Computed values

Ta2W4Mo [Cm], (010) surface, 9.0 Å film / EAM (force field) / surface energy per unit area 2.36 J/m^2
B2MoNi [P21/m], (110)-oriented surface, 11.6 Å film / hybrid DFT (HSE06) (remark: doubtful: it includes the strain energy of another functional's geometry) / surface energy per unit area 2.91 J/m^2
Ag7Au2Ga2 [C2/m], (110)-oriented surface, 4.6 Å film / DFT-PBEsol / surface energy per unit area 0.96 J/m^2
PdAs2O6 (palladium metaarsenate) [P-31m], (11-20)-oriented surface, 9.8 Å film / DFT-PBEsol / surface energy per unit area 0.94 J/m^2
AuPtW [P4/nmm], (100)-oriented surface, 5.5 Å film / hybrid DFT (HSE06) (remark: doubtful: it includes the strain energy of another functional's geometry) / surface energy per unit area 1.95 J/m^2
BiLuO3 [R3c], (11-20)-oriented surface, 5.9 Å film / PET-MAD-S 1.6+D3(BJ) (machine-learned potential) / surface energy per unit area 0.96 J/m^2
Co4Ge6Mn [I-42m], (001)-oriented surface, 8.5 Å film / PET-OMat-S (machine-learned potential) / surface energy per unit area 1.41 J/m^2
As2GaIn [I-42d], (110)-oriented surface, 12.5 Å film / HSEsol (remark: doubtful: it includes the strain energy of another functional's geometry) / surface energy per unit area 0.68 J/m^2
Heusler Cu2InY, (110)-oriented surface, 9.2 Å film / r²SCAN+SOC (remark: doubtful: it includes the strain energy of another functional's geometry) / surface energy per unit area 1.29 J/m^2
InPd2Sr [P63/mmc], (10-10)-oriented surface, 11.9 Å film / HISS (remark: doubtful: it includes the strain energy of another functional's geometry) / surface energy per unit area 1.09 J/m^2
PPd3Pt [C2/m], (110)-oriented surface, 10.6 Å film / rev-vdW-DF2 (remark: doubtful: it includes the strain energy of another functional's geometry) / surface energy per unit area 1.90 J/m^2
Ga5SnTi4 [P4/m], (110)-oriented surface, 9.0 Å film / MACE-MPA-0 (machine-learned potential) / surface energy per unit area 1.72 J/m^2